Computed values

CH3NC adsorbed on Mo(321) was studied in rev-vdW-DF2, where its shortest C–Mo bond length between adsorbate and surface equals 2.14 Å, its shortest N–Mo bond length between adsorbate and surface equals 2.16 Å, its maximum C-N bond length within the adsorbate equals 1.47 Å and its r(C–H) within the adsorbate equals 1.10 Å.
Within rev-vdW-DF2, CH<sub>3</sub>C(CH)(CH<sub>2</sub>)NH<sub>2</sub> adsorbed on the Mo/N-terminated (001) surface of β-Mo<sub>2</sub>N is found to have a shortest C–Mo bond length between adsorbate and surface of 2.16 Å, a shortest N–Mo bond length between adsorbate and surface of 2.20 Å, a maximum C-C bond length within the adsorbate of 1.54 Å and a r(C–N) within the adsorbate of 1.52 Å.